At the DD-RSH-CAM level, Cl on O's site in wurtzite BeO (space group P63mc) shows a d_min(Cl–Be), q = +1 of 1.99 Å, a Δr(Cl) from the lattice site, q = +1 of 0.02 Å, a d_min(Cl–Be), q = -1 of 1.96 Å and a Δr(Cl) from the lattice site, q = -1 of 0.03 Å.